DFT results

r2SCAN meta-GGA predicts that Cu2AuHg5 [I4/mmm] has a volume of 18.9 Å³/atom.
GGA-PBEsol gives NaLaTe2 [R-3m] a formation energy of -1.36 eV/atom.
PET-OMat-S (machine-learned potential) predicts that InZnAgMn [P4mm] (remark: doubtful: it relaxed to a cell whose proportions differ from the given one's by over 8%; without LO-TO splitting) has a highest zone-center phonon frequency of 198 cm-1.
HSE06 hybrid DFT predicts that VTi2C3 [Immm] has an elastic Debye temperature of 1011 K.